Simulation summary

Q: What does r2SCAN meta-GGA give for Be$_{12}$BC$_{7}$ [No. 148]?
A: The magnetization M is 0.00 Bohr magnetons per atom.

Task: estimate the r2SCAN meta-GGA result for TiPt$_{5}$Al [No. 123].
Answer: magnetization M 0.00 Bohr magnetons per atom